DFT results

Within r2SCAN+rVV10, a Br atom (bonded to Hf; one of 4 alike) of intact adsorbed HfBr4 on β-Si₃N₄(0001) with 6.0 F and 6.0 NH per nm² (adsorbed at a surface density of 0.67 × 10¹⁴ per cm²) is found to have a bond length Br-Hf of 2.46 Å and a height above the adsorbate-free surface's top heavy atom of 2.1 Å.